{"formula": "Cu2CoTeO6", "sg": "I212121, #24", "xc": "r2SCAN+U", "net magnetic moment μ [μB per atom]": 0.0}
{"formula": "InGaSeS", "sg": "P-3m1, #164", "xc": "r2SCAN+rVV10", "net magnetic moment μ [μB per atom]": 0.0}
{"formula": "TaGeSi", "sg": "P3212", "xc": "r²SCAN", "net magnetic moment μ [μB per atom]": 0.0}
{"formula": "TmTa2Fe9", "sg": "R-3m", "xc": "r²SCAN", "remark": "4f moments left out", "net magnetic moment μ [μB per atom]": 1.5}
{"formula": "K2S (potassium sulfide)", "sg": "Fm-3m, #225", "xc": "r2SCAN+rVV10", "net magnetic moment μ [μB per atom]": 0.0}
{"formula": "Sr2Nb5O9", "sg": "P4/mmm, #123", "xc": "r2SCANh", "net magnetic moment μ [μB per atom]": 0.0}
{"formula": "Y2SbSe", "sg": "Pmmn, #59", "xc": "r²SCAN", "net magnetic moment μ [μB per atom]": 0.0}
{"formula": "Sn5Te6", "sg": "C2/m", "xc": "r2SCAN+rVV10", "net magnetic moment μ [μB per atom]": 0.0}
{"formula": "LiPrGe", "sg": "P4/nmm, #129", "xc": "r²SCAN", "remark": "4f moments left out", "net magnetic moment μ [μB per atom]": 0.0}
{"formula": "ordered BeTe0.75Se0.25", "sg": "I-42m, #121", "xc": "r2SCAN+rVV10", "net magnetic moment μ [μB per atom]": 0.0}
{"formula": "ThCr2B6", "sg": "Immm", "xc": "r²SCAN", "net magnetic moment μ [μB per atom]": 0.0}
{"formula": "Sc3MoN4", "sg": "P2/c", "xc": "HSE", "net magnetic moment μ [μB per atom]": 0.0}